When RbLiZnO2 (C2/m) is calculated with DFT (LDA) (remark: doubtful: it includes the strain energy of another functional's geometry), the E_f is -1.78 eV atom⁻¹.
We ran PET-OMat-S+D3(BJ) (machine-learned potential) on the (1 1 0) surface of KAg3Te2 (C2/m, no. 12) (thickness t = 4.3 Å) and found that its surface energy is 0.47 J/m2.
We ran MACE-MPA-0 (machine-learned potential) on a Mn substitutional on Fe in FeCo2AlC (P2/m, no. 10) (1 of 6 replaced) and found that its energy of substitution is -0.02 eV.
When the (110) surface of La3CuO6 (P2/m) (9.5 Å film) is calculated with DFT-r2SCAN, the valence band maximum below the vacuum level is 5.31 eV.
We ran DFT-PBEsol on MgZr3 (Pmmn, no. 59) and found that its E_f is 0.04 eV atom⁻¹.
When the (100) surface of Hf2WTiO8 (Cmm2) (10.0 Å film) is calculated with DFT-r2SCAN (remark: doubtful), the spin polarization around the Fermi energy is 99.95 % and the maximum spin magnetic moment on a single atom is 0.905 μ_B.
We ran DFT-r2SCAN on a neutral Ir-on-Co antisite (site 2 of 2) in Mn2IrCo2PtGa2 (P-4m2) (32-atom cell, from the pure elements) and found that its formation energy is -0.40 eV.
We ran r2SCAN+D3(BJ)-ATM on the (1 0 0) surface of SrPdAgAs2 (P4/nmm, no. 129) (thickness t = 8.8 Å) and found that its E_vac − E_F is 4.04 eV.
We ran r2SCAN+D3(BJ) on Ge substituting for Sb (site 4 of 6) in In5Al3Sb8 (Amm2) (1 in 16) (remark: doubtful: it includes the strain energy of another functional's geometry) and found that its energy of substitution is 0.90 eV.
When a neutral Mg-on-Ni antisite defect in C15b MgLaNi4 (24 atoms per supercell) is calculated with DFT-r2SCAN, the DOS within ~0.4 eV of E_F is 0.704 states/eV per atom.
We ran mBEEF on a La substitutional on Ca in CaIn2Bi2 (P6_3/mmc, no. 194) (1 of 6 replaced) (remark: doubtful: it includes the strain energy of another functional's geometry) and found that its energy of substitution is -0.13 eV.
When LiRhGa2 (Fm-3m, no. 225) is calculated with DFT-HSE06, the DOS within ~0.4 eV of E_F is 0.281 states/eV per atom.